Calculated properties

According to binary-encounter-Bethe (BEB) theory on G0W0 levels//ωB97X-D3(BJ), gaseous Ga(O2CH)3 (name: tris(formato)gallium) (remark: this method missed its lab check) has a total electron-impact ionization cross section at the peak of 17.4 Å².

According to HSE06 on r²SCAN geometries, wurtzite CdSe (P63mc) with Ga on 2.78% of the Cd sites (4.9×10²⁰ cm⁻³) (periodic array of neutral dopants, at the undoped r2SCAN+rVV10 lattice, no spin-orbit coupling) (remark: not checked against measurements) has a doping-induced valence band edge shift (aligned at the host cores) of -0.037 eV, a retained spectral weight at the valence band maximum (VBM) of 96 %, a proportion of the VBM wavefunction residing on Ga of 0.1 %, a ΔE_CBM (doped minus undoped, host cores aligned) of -0.157 eV, a CBM spectral weight of 95 % and a fraction of the conduction band edge state on gallium of 4.3 %.

According to r²SCAN on HSE06 geometries, Co on Ga's site in zinc-blende GaAs (space group F-43m) (charge -1, spin 3/2, about Td symmetry, nucleus: As with 4 Ga at 2.45 to 2.46 Å, 6.18 Å from the atom with the most spin, mean of 12 alike) (remark: the isotropic part lacks core polarization; in a test radical the isotropic part was over 25% off the all-electron value) has a ⁷⁵As isotropic hfcc of 8.53 MHz and a b(⁷⁵As) (anisotropic hf term, A∥ = a + 2b) of 1.27 MHz.

At the hybrid DFT (HSE06) level, the H_i-Ta_Hf complex in hafnium dioxide (HfO2) (space group Pca21) (in its lowest form at each charge) (remark: the supercell may bias an open shell's anisotropy; not checked against measurements) shows a change in defect formation energy at -1.5% volumetric strain under hydrostatic deformation, charge state -1, Fermi level at the VBM of 43 meV, a change in defect formation energy at +1.5% volumetric strain under hydrostatic deformation, charge state -1, Fermi level at the VBM of -47 meV, a change in defect formation energy at -2% biaxial strain in the (001) plane for charge state -1, with the Fermi level at the VBM of -179 meV, a change in defect formation energy at +2% biaxial strain in the (001) plane for charge state -1, with the Fermi level at the VBM of 51 meV, a change in defect formation energy at -1% strain under uniaxial stress along [100], charge state -1, Fermi level at the VBM of -45 meV and a change in defect formation energy at +1% strain under uniaxial stress along [100], charge state -1, Fermi level at the VBM of 34 meV.